Simulation summary

GGA-PBEsol predicts that Zn11Ca2Ba [Immm] (strained +1.12% in shear between [001] and [100]) has a density of states within about 0.4 eV of the Fermi energy of 0.358 states/eV per atom, an E_strain of 0.171 meV atom⁻¹ and a shearing stress of 0.259 GPa.